PBEsol run on GaCr₄W (space group F4̄3m) finished: density of states within about 0.4 eV of the Fermi level = 0.718 states/eV per atom
HSE06+D3 run on ZrICl (space group C2/m), sheet, 1 layer finished: mean distance to the nearest neighbour = 2.742 Å, height between the outermost atoms = 4.429 Å, lattice constant a = 3.552 Å, lattice constant b = 6.380 Å
PET-OMAD-S (machine-learned potential) run on Al₂WV₃C₂ (space group P3m1), (112̄0) face, 4.4 Å thick layer finished: surface energy = 2.9 J/m²
vdW-DF-cx run on PdCoGe₂Si₂ (space group R3m), (112̄0) face, 5.9 Å thick layer finished: work function = 4.7 eV
PBEsol run on V8Ru (space group I4/mmm), (101) surface, 5.6 Å film finished: density of states within about 0.2 eV of the Fermi level = 1.377 states/eV per atom
r2SCAN+rVV10 run on CaSr₈ (space group I4/mmm) finished: volume = 54 Å³ per atom
HSE06 run on InRh₂Y₃ (space group P4/mmm), (110) face, 4.8 Å thick layer (remark: doubtful: it includes the strain energy of another functional's geometry) finished: surface energy = 1.0 J/m²
r2SCAN+D4 run on Mg₂BeTeSeS (space group Cm) finished: energy of mixing from BeMg2Te2Se and BeMg2SeS2 in the Cm structure = -15.89 meV/atom
BLYP run on ZnSr₂NSb (space group P2₁/m), Al atom occupying a Zn lattice site, 1 out of 8 (remark: doubtful) finished: net spin moment of the cell = 0.063 μB, largest spin moment on one atom = 0.001 μB
HSE06 run on SnAg₄Pd, (100)-oriented film, thickness ≈ 9 Å, indices referred to the ordered cell, Ni substituted for the outermost Ag finished: theoretical band gap = 0.0 eV
r2SCAN run on Ti3Mo2Pt (space group P4/mmm), (110) surface, 6.7 Å film finished: mean distance to the nearest neighbour = 2.658 Å, distance between the film's outermost nuclei = 4.467 Å, shortest distance between two atoms = 2.630 Å
WC+SOC run on Ru₂B₃ (space group P6₃/mmc), Pd atom occupying a Ru lattice site, with 25% palladium finished: density of states within about 0.4 eV of the Fermi level = 0.305 states/eV per atom